Relaxed structures from a DFT study of AlI3 adsorbed on Al-terminated Al3Ta(110) precovered with 5.7 I per nm²

They can include metastable forms and reference structures, such as a clean host or a free molecule. Learned potentials proposed many of the starting structures, and made any amorphous part.

A slab (Al67I11Ta18), relaxed in rev-vdW-DF2 with the first 48 atoms held:
96
Lattice="10.8783 0 0 -2.7196 12.8247 0 0 0 30" pbc="T T F"
Al 1.36 2.138 6
Al 4.079 2.138 6
Al 6.799 2.138 6
Al 9.518 2.138 6
Al -1.36 6.412 6
Al 1.36 6.412 6
Al 4.079 6.412 6
Al 6.799 6.412 6
Al -1.36 10.687 6
Al 1.36 10.687 6
Al 4.079 10.687 6
Al 6.799 10.687 6
Al 0 0 7.36
Ta 2.72 0 7.36
Al 5.439 0 7.36
Ta 8.159 0 7.36
Ta 0 4.275 7.36
Al 2.72 4.275 7.36
Ta 5.439 4.275 7.36
Al 8.159 4.275 7.36
Al 0 8.55 7.36
Ta 2.72 8.55 7.36
Al 5.439 8.55 7.36
Ta 8.159 8.55 7.36
Al 1.36 2.138 8.72
Al 4.079 2.138 8.72
Al 6.799 2.138 8.72
Al 9.518 2.138 8.72
Al -1.36 6.412 8.72
Al 1.36 6.412 8.72
Al 4.079 6.412 8.72
Al 6.799 6.412 8.72
Al -1.36 10.687 8.72
Al 1.36 10.687 8.72
Al 4.079 10.687 8.72
Al 6.799 10.687 8.72
Ta 0 0 10.079
Al 2.72 0 10.079
Ta 5.439 0 10.079
Al 8.159 0 10.079
Al 0 4.275 10.079
Ta 2.72 4.275 10.079
Al 5.439 4.275 10.079
Ta 8.159 4.275 10.079
Ta 0 8.55 10.079
Al 2.72 8.55 10.079
Ta 5.439 8.55 10.079
Al 8.159 8.55 10.079
Al 1.368 2.147 11.432
Al 4.084 2.13 11.407
Al 6.8 2.127 11.407
Al 9.526 2.143 11.434
Al 1.343 6.42 11.437
Al 4.078 6.417 11.449
Al 6.806 6.403 11.424
Al 9.51 6.407 11.447
Al -1.356 10.688 11.38
Al 1.363 10.695 11.4
Al 6.795 10.674 11.407
Al 4.082 10.685 11.467
Ta 8.168 0.021 12.717
Ta 0 4.289 12.734
Ta 5.442 4.263 12.696
Ta 2.703 8.549 12.705
Ta 2.731 0.051 12.882
Al 8.161 4.242 12.947
Ta 8.141 8.493 12.881
Al -0.003 0.065 13.004
Al 2.73 4.335 13.013
Al -0.007 8.505 12.962
Al 5.403 8.525 13.02
Al 2.75 12.823 12.973
Al 1.459 10.571 14.015
Al -1.405 10.682 13.989
Al 6.698 10.798 14.017
Al 6.848 2.141 14.107
Al 4.12 2.225 14.11
Al 9.537 2.143 14.154
Al 1.343 2.263 14.16
Al -1.312 6.31 14.248
Al 6.75 6.284 14.155
Al 1.388 6.434 14.168
Al 4.07 6.422 14.227
Al 4.083 10.689 14.269
I 0.084 11.935 15.938
I 7.894 9.346 15.962
I 8.089 5.427 16.411
I 5.539 1.937 16.478
I 0.544 7.346 16.516
I 9.464 0.964 16.785
I 1.883 3.266 16.789
I 4.42 6.566 16.791
I 3.935 10.715 16.855
Al 0.276 2.039 18.476
I 1.5 0.17 19.625
I 10.056 3.797 19.87

A slab (Al67I11Ta18), relaxed in rev-vdW-DF2 with the first 48 atoms held:
96
Lattice="10.8783 0 0 -2.7196 12.8247 0 0 0 30" pbc="T T F"
Al 1.36 2.138 6
Al 4.079 2.138 6
Al 6.799 2.138 6
Al 9.518 2.138 6
Al -1.36 6.412 6
Al 1.36 6.412 6
Al 4.079 6.412 6
Al 6.799 6.412 6
Al -1.36 10.687 6
Al 1.36 10.687 6
Al 4.079 10.687 6
Al 6.799 10.687 6
Al 0 0 7.36
Ta 2.72 0 7.36
Al 5.439 0 7.36
Ta 8.159 0 7.36
Ta 0 4.275 7.36
Al 2.72 4.275 7.36
Ta 5.439 4.275 7.36
Al 8.159 4.275 7.36
Al 0 8.55 7.36
Ta 2.72 8.55 7.36
Al 5.439 8.55 7.36
Ta 8.159 8.55 7.36
Al 1.36 2.138 8.72
Al 4.079 2.138 8.72
Al 6.799 2.138 8.72
Al 9.518 2.138 8.72
Al -1.36 6.412 8.72
Al 1.36 6.412 8.72
Al 4.079 6.412 8.72
Al 6.799 6.412 8.72
Al -1.36 10.687 8.72
Al 1.36 10.687 8.72
Al 4.079 10.687 8.72
Al 6.799 10.687 8.72
Ta 0 0 10.079
Al 2.72 0 10.079
Ta 5.439 0 10.079
Al 8.159 0 10.079
Al 0 4.275 10.079
Ta 2.72 4.275 10.079
Al 5.439 4.275 10.079
Ta 8.159 4.275 10.079
Ta 0 8.55 10.079
Al 2.72 8.55 10.079
Ta 5.439 8.55 10.079
Al 8.159 8.55 10.079
Al 4.083 2.128 11.422
Al 6.801 2.128 11.421
Al 1.368 2.158 11.4
Al 9.515 2.157 11.41
Al -1.354 6.418 11.446
Al 1.349 6.42 11.429
Al 6.815 6.401 11.421
Al -1.36 10.672 11.412
Al 1.356 10.685 11.411
Al 4.081 10.68 11.441
Al 6.792 10.659 11.414
Al 4.068 6.406 11.457
Ta 2.728 0.004 12.703
Ta 8.156 0.009 12.747
Ta 5.445 4.251 12.699
Ta 2.707 8.559 12.722
Ta 0.008 4.321 12.87
Al 8.149 4.266 12.95
Ta 8.152 8.521 12.866
Al 0.01 0.008 12.974
Al 2.75 4.312 13.006
Al 5.406 8.534 13.026
Al 0.001 8.585 12.955
Al 2.72 12.822 12.999
Al 1.469 2.059 14.007
Al 9.452 2.054 14.044
Al 6.708 10.801 14.036
Al 4.094 2.16 14.143
Al 6.794 2.157 14.145
Al 6.736 6.337 14.112
Al 1.428 6.507 14.148
Al 1.417 10.686 14.107
Al -1.311 10.777 14.112
Al 4.087 6.402 14.224
Al 9.501 6.413 14.239
Al 4.072 10.666 14.19
I 0.076 3.404 15.902
I 7.812 9.249 15.879
I 0.184 7.214 16.442
I 5.477 1.708 16.503
I 7.639 5.478 16.47
I 0.192 11.187 16.474
I 3.715 5.656 16.705
I 3.976 9.967 16.865
I 9.577 0.159 17.338
Al 5.461 11.308 18.678
I 6.914 9.492 19.662
I 3.79 12.406 20.184

A slab (Al67I11Ta18), relaxed in rev-vdW-DF2 with the first 48 atoms held:
96
Lattice="10.8783 0 0 -2.7196 12.8247 0 0 0 30" pbc="T T F"
Al 1.36 2.138 6
Al 4.079 2.138 6
Al 6.799 2.138 6
Al 9.518 2.138 6
Al -1.36 6.412 6
Al 1.36 6.412 6
Al 4.079 6.412 6
Al 6.799 6.412 6
Al -1.36 10.687 6
Al 1.36 10.687 6
Al 4.079 10.687 6
Al 6.799 10.687 6
Al 0 0 7.36
Ta 2.72 0 7.36
Al 5.439 0 7.36
Ta 8.159 0 7.36
Ta 0 4.275 7.36
Al 2.72 4.275 7.36
Ta 5.439 4.275 7.36
Al 8.159 4.275 7.36
Al 0 8.55 7.36
Ta 2.72 8.55 7.36
Al 5.439 8.55 7.36
Ta 8.159 8.55 7.36
Al 1.36 2.138 8.72
Al 4.079 2.138 8.72
Al 6.799 2.138 8.72
Al 9.518 2.138 8.72
Al -1.36 6.412 8.72
Al 1.36 6.412 8.72
Al 4.079 6.412 8.72
Al 6.799 6.412 8.72
Al -1.36 10.687 8.72
Al 1.36 10.687 8.72
Al 4.079 10.687 8.72
Al 6.799 10.687 8.72
Ta 0 0 10.079
Al 2.72 0 10.079
Ta 5.439 0 10.079
Al 8.159 0 10.079
Al 0 4.275 10.079
Ta 2.72 4.275 10.079
Al 5.439 4.275 10.079
Ta 8.159 4.275 10.079
Ta 0 8.55 10.079
Al 2.72 8.55 10.079
Ta 5.439 8.55 10.079
Al 8.159 8.55 10.079
Al 1.373 2.15 11.415
Al 4.079 2.132 11.436
Al 6.784 2.113 11.419
Al 9.519 2.133 11.45
Al 1.357 6.41 11.446
Al 4.085 6.394 11.4
Al 6.797 6.392 11.372
Al 9.517 6.399 11.433
Al -1.364 10.717 11.42
Al 1.372 10.699 11.415
Al 4.084 10.706 11.444
Al 6.794 10.704 11.365
Ta 0.003 4.274 12.693
Ta 2.738 8.551 12.68
Ta 2.717 0.038 12.842
Ta 5.44 4.232 12.829
Ta 8.178 0.006 12.851
Al 0.004 0.071 12.905
Al 2.707 4.331 12.93
Al 5.433 8.539 12.932
Ta 8.163 8.512 12.912
Al 8.183 4.222 12.968
Al 2.715 12.777 13.011
Al 0.043 8.443 13.063
Al 6.896 10.623 13.934
Al 6.859 6.404 13.964
Al 3.949 6.55 14.035
Al -1.294 10.574 14.04
Al 6.839 2.117 14.129
Al 1.318 2.25 14.079
Al -1.3 6.261 14.148
Al 1.365 10.565 14.114
Al 4.081 2.141 14.21
Al 9.555 2.234 14.239
Al 1.342 6.364 14.244
Al 4 10.533 14.159
I 5.359 5.116 15.755
I 5.718 11.971 15.805
I -0.988 12.466 15.8
Al 8.014 8.423 15.881
I 2.457 3.037 16.387
I 5.879 1.576 16.544
I 2.234 10.627 16.588
I 8.881 5.944 16.734
I 1.765 6.718 16.793
I 9.66 2.323 16.883
I 5.686 8.492 17.106
I -1.468 9.542 17.767

A slab (Al67I11Ta18), relaxed in rev-vdW-DF2 with the first 48 atoms held:
96
Lattice="10.8783 0 0 -2.7196 12.8247 0 0 0 30" pbc="T T F"
Al 1.36 2.138 6
Al 4.079 2.138 6
Al 6.799 2.138 6
Al 9.518 2.138 6
Al -1.36 6.412 6
Al 1.36 6.412 6
Al 4.079 6.412 6
Al 6.799 6.412 6
Al -1.36 10.687 6
Al 1.36 10.687 6
Al 4.079 10.687 6
Al 6.799 10.687 6
Al 0 0 7.36
Ta 2.72 0 7.36
Al 5.439 0 7.36
Ta 8.159 0 7.36
Ta 0 4.275 7.36
Al 2.72 4.275 7.36
Ta 5.439 4.275 7.36
Al 8.159 4.275 7.36
Al 0 8.55 7.36
Ta 2.72 8.55 7.36
Al 5.439 8.55 7.36
Ta 8.159 8.55 7.36
Al 1.36 2.138 8.72
Al 4.079 2.138 8.72
Al 6.799 2.138 8.72
Al 9.518 2.138 8.72
Al -1.36 6.412 8.72
Al 1.36 6.412 8.72
Al 4.079 6.412 8.72
Al 6.799 6.412 8.72
Al -1.36 10.687 8.72
Al 1.36 10.687 8.72
Al 4.079 10.687 8.72
Al 6.799 10.687 8.72
Ta 0 0 10.079
Al 2.72 0 10.079
Ta 5.439 0 10.079
Al 8.159 0 10.079
Al 0 4.275 10.079
Ta 2.72 4.275 10.079
Al 5.439 4.275 10.079
Ta 8.159 4.275 10.079
Ta 0 8.55 10.079
Al 2.72 8.55 10.079
Ta 5.439 8.55 10.079
Al 8.159 8.55 10.079
Al 1.364 2.142 11.42
Al 4.089 2.129 11.407
Al 6.804 2.131 11.415
Al 9.519 2.142 11.423
Al 1.349 6.422 11.425
Al 6.807 6.408 11.424
Al -1.358 10.675 11.406
Al 1.36 10.686 11.406
Al 6.793 10.668 11.413
Al 4.081 6.419 11.459
Al 9.511 6.417 11.455
Al 4.082 10.69 11.464
Ta 2.728 0.028 12.734
Ta 8.17 0.031 12.736
Ta 0.004 4.29 12.726
Ta 5.442 4.256 12.704
Ta 2.704 8.562 12.707
Al 8.165 4.249 12.943
Ta 8.148 8.514 12.893
Al 5.45 0.001 13.005
Al 0.015 0.051 12.97
Al -0.001 8.535 12.965
Al 5.403 8.538 13.007
Al 2.728 4.318 13.068
Al 6.708 10.814 14.035
Al 6.81 2.145 14.12
Al 1.376 2.174 14.139
Al 4.067 2.164 14.092
Al 9.514 2.156 14.146
Al 6.743 6.297 14.138
Al 1.403 6.438 14.123
Al 1.441 10.635 14.07
Al -1.329 10.755 14.084
Al 4.07 6.433 14.239
Al -1.328 6.306 14.28
Al 4.075 10.683 14.264
I 7.785 9.258 15.926
I 7.905 5.393 16.414
I 0.185 11.226 16.368
I 0.059 1.884 16.523
I 0.41 7.069 16.493
I 5.344 2.119 16.599
I 4.247 6.563 16.808
I 4.179 10.91 16.831
I 8.123 1.431 19.531
Al 5.631 1.677 19.486
I 1.521 12.465 19.922
I 4.675 3.869 20.204

A slab (Al67I11Ta18), relaxed in rev-vdW-DF2 with the first 48 atoms held:
96
Lattice="10.8783 0 0 -2.7196 12.8247 0 0 0 30" pbc="T T F"
Al 1.36 2.138 6
Al 4.079 2.138 6
Al 6.799 2.138 6
Al 9.518 2.138 6
Al -1.36 6.412 6
Al 1.36 6.412 6
Al 4.079 6.412 6
Al 6.799 6.412 6
Al -1.36 10.687 6
Al 1.36 10.687 6
Al 4.079 10.687 6
Al 6.799 10.687 6
Al 0 0 7.36
Ta 2.72 0 7.36
Al 5.439 0 7.36
Ta 8.159 0 7.36
Ta 0 4.275 7.36
Al 2.72 4.275 7.36
Ta 5.439 4.275 7.36
Al 8.159 4.275 7.36
Al 0 8.55 7.36
Ta 2.72 8.55 7.36
Al 5.439 8.55 7.36
Ta 8.159 8.55 7.36
Al 1.36 2.138 8.72
Al 4.079 2.138 8.72
Al 6.799 2.138 8.72
Al 9.518 2.138 8.72
Al -1.36 6.412 8.72
Al 1.36 6.412 8.72
Al 4.079 6.412 8.72
Al 6.799 6.412 8.72
Al -1.36 10.687 8.72
Al 1.36 10.687 8.72
Al 4.079 10.687 8.72
Al 6.799 10.687 8.72
Ta 0 0 10.079
Al 2.72 0 10.079
Ta 5.439 0 10.079
Al 8.159 0 10.079
Al 0 4.275 10.079
Ta 2.72 4.275 10.079
Al 5.439 4.275 10.079
Ta 8.159 4.275 10.079
Ta 0 8.55 10.079
Al 2.72 8.55 10.079
Ta 5.439 8.55 10.079
Al 8.159 8.55 10.079
Al 1.364 2.135 11.444
Al 4.08 2.13 11.43
Al 6.793 2.143 11.401
Al 9.513 2.145 11.396
Al 1.365 6.4 11.42
Al 4.086 6.401 11.442
Al 6.792 6.399 11.388
Al 9.519 6.404 11.427
Al -1.348 10.694 11.396
Al 1.345 10.692 11.437
Al 4.07 10.703 11.421
Al 6.81 10.702 11.451
Ta 8.142 0.026 12.683
Ta 0.002 4.265 12.679
Ta 2.718 8.553 12.701
Ta 2.705 0.017 12.829
Ta 5.442 4.233 12.835
Al 8.175 4.228 12.902
Ta 8.164 8.526 12.93
Al 10.847 0.053 12.979
Al 2.707 4.274 12.995
Al 0.021 8.484 13.022
Al 2.72 12.792 12.955
Al 5.422 8.607 13.064
Al 6.848 6.459 13.983
Al -1.487 10.622 13.982
Al 6.793 2.049 14.112
Al 9.569 2.165 14.082
Al -1.316 6.253 14.139
Al 1.309 6.338 14.133
Al 3.951 6.544 14.137
Al 1.494 10.549 14.12
Al 4.132 10.732 14.143
Al 4.064 2.109 14.174
Al 1.333 2.239 14.212
Al 6.74 10.814 14.202
I -0.14 11.98 15.706
I 5.582 5.022 15.755
Al 8.298 8.428 15.966
I 8.233 2.29 16.384
I 2.224 6.561 16.587
I 3.304 10.786 16.615
I 7.185 11.711 16.603
I 4.665 1.731 16.716
I 9.232 5.823 16.72
I 1.073 2.542 16.785
I 6.14 8.197 17.406
I -0.818 9.23 17.749

A slab (Al66I8Ta18), relaxed in rev-vdW-DF2 with the first 48 atoms held:
92
Lattice="10.8783 0 0 -2.7196 12.8247 0 0 0 30" pbc="T T F"
Al 1.36 2.138 6
Al 4.079 2.138 6
Al 6.799 2.138 6
Al 9.518 2.138 6
Al -1.36 6.412 6
Al 1.36 6.412 6
Al 4.079 6.412 6
Al 6.799 6.412 6
Al -1.36 10.687 6
Al 1.36 10.687 6
Al 4.079 10.687 6
Al 6.799 10.687 6
Al 0 0 7.36
Ta 2.72 0 7.36
Al 5.439 0 7.36
Ta 8.159 0 7.36
Ta 0 4.275 7.36
Al 2.72 4.275 7.36
Ta 5.439 4.275 7.36
Al 8.159 4.275 7.36
Al 0 8.55 7.36
Ta 2.72 8.55 7.36
Al 5.439 8.55 7.36
Ta 8.159 8.55 7.36
Al 1.36 2.138 8.72
Al 4.079 2.138 8.72
Al 6.799 2.138 8.72
Al 9.518 2.138 8.72
Al -1.36 6.412 8.72
Al 1.36 6.412 8.72
Al 4.079 6.412 8.72
Al 6.799 6.412 8.72
Al -1.36 10.687 8.72
Al 1.36 10.687 8.72
Al 4.079 10.687 8.72
Al 6.799 10.687 8.72
Ta 0 0 10.079
Al 2.72 0 10.079
Ta 5.439 0 10.079
Al 8.159 0 10.079
Al 0 4.275 10.079
Ta 2.72 4.275 10.079
Al 5.439 4.275 10.079
Ta 8.159 4.275 10.079
Ta 0 8.55 10.079
Al 2.72 8.55 10.079
Ta 5.439 8.55 10.079
Al 8.159 8.55 10.079
Al 1.372 2.142 11.436
Al 4.094 2.124 11.438
Al 6.792 2.124 11.443
Al 9.513 2.148 11.442
Al 1.352 6.408 11.415
Al 4.064 6.391 11.4
Al 6.799 6.393 11.402
Al 9.513 6.41 11.419
Al -1.361 10.698 11.381
Al 1.358 10.693 11.384
Al 4.069 10.698 11.449
Al 6.815 10.725 11.422
Ta 0 4.292 12.69
Ta 2.686 8.538 12.704
Ta 8.145 8.541 12.748
Ta 2.72 0.012 12.853
Ta 8.179 0.031 12.892
Ta 5.432 4.236 12.873
Al -0.019 8.487 12.939
Al 0.01 0.06 12.968
Al 2.699 4.265 12.987
Al 8.17 4.289 12.952
Al 5.405 8.53 12.965
Al 2.743 12.779 13.029
Al 3.964 6.502 14.021
Al 6.873 6.486 14.03
Al -1.462 10.586 13.979
Al 1.408 10.567 13.998
Al 1.334 6.385 14.132
Al 6.779 10.588 14.056
Al 4.05 2.117 14.198
Al 1.328 2.218 14.184
Al 6.834 2.154 14.211
Al 9.568 2.265 14.155
Al -1.353 6.375 14.155
Al 4.035 10.53 14.228
I 5.398 5.287 15.982
I -0.09 11.711 15.982
I 6.454 12.397 15.977
I 5.486 1.312 16.449
I 8.787 3.292 16.513
I 0.038 6.915 16.517
I 1.921 2.874 16.668
I 3.78 9.821 16.748
